When rubidium hexafluorobismuthate (RbBiF6) (R-3, #148) is calculated with r2SCAN+rVV10, the electron band mass is 1.20 m₀.
When Na2WO4 (Fd-3m) is calculated with r²SCAN, the magnetic moment per atom is 0.00 μB/atom.
We ran r2SCAN+rVV10 on Ba1 Ir1 P1 (P213, #198) and found that its atomic volume is 22.6 Å³/atom.
We ran r2SCAN+rVV10 on C1 Ca3 Os1 (Pmmm, #47) and found that its calculated bandgap is 0.00 eV.
We ran r²SCAN on Ba1 H6 La1 Mn1 (F-43m, #216) and found that its magnetic moment per atom is 0.00 μB/atom.
When Cl|Si1Ge2Si2|F at +2% strain with 25×10¹² electrons per cm² is calculated with Quantum ESPRESSO (PBE, charged gate), the bandgap Stark shift is -27 meV, the VG is 1.54 V and the SiO₂-equivalent thickness of the total gate capacitance is 1.60 nm.
When B4 H1 Ru2 (P-6m2, #187) (spin polarisation off) is calculated with r²SCAN, the ρ is 7.22 g/cm³, the cohesive energy is 5.71 eV atom⁻¹ and the electronic density of states at the Fermi level N(EF) is 0.46 per eV per atom.
When Ag3 Cd2(01-11) (P-3m1, #164) is calculated with r²SCAN, the work function φ is 4.24 eV.
When Au1 Mo6 S8 (R-3, #148) is calculated with r²SCAN, the magnetic moment per atom is 0.00 μB/atom.
When spinel zinc gallium oxide (Fd-3m, #227) is calculated with r²SCAN, the calculated bandgap is 3.23 eV.
When fluorite-type lead(IV) oxide is calculated with r2SCAN+rVV10, the magnetic moment per atom is 0.00 μB/atom.
We ran r²SCAN on β-lithium nitridoborate and found that its calculated min. direct gap is 4.15 eV.
When an ultrathin Br–Ge2–H layer compressed by 2.5% with 1.5×10¹³ added electrons per square centimeter is calculated with our DFT code (LDA, rigid bands), the bandgap Stark shift is 27 meV.
When CuI, doped with 10^15.5 cm⁻³ Li, grown at 350 °C with anion share 0.4 and 10^0 bar of hydrogen is calculated with VASP (PBEsol with hybrid band edges) (remark: hydrogen from H2 or its compound with the anion, whichever gives it the lower chemical potential), the log₁₀ of the valence-band hole concentration in cm⁻³ is 18.59, the acceptor energy level is 0.150 eV, the base-10 logarithm of the equilibrium solubility in cm⁻³ is 21.43 and the dopant chemical potential relative to saturation is -0.734 eV.
We ran VASP (PBEsol with hybrid band edges) on GaSe, doped with 10^18.6 cm⁻³ Cd, grown at 900 °C with anion share 1 and 10^−2 bar of hydrogen, annealed at 575 °C and found that its log₁₀ of the valence-band hole concentration in cm⁻³ is 16.83, its acceptor energy level is 0.177 eV, its base-10 logarithm of the equilibrium solubility in cm⁻³ is 17.95 and its dopant chemical potential relative to saturation is 0.259 eV.
When NV⁻ in diamond with back Si at (+0.1, +0.1, 0)% strain, 0.65% ¹³C and 6% ²⁹Si is calculated with r2SCAN with core polarisation, the ¹³C isotropic hyperfine constant a at the C1 site is 155 MHz.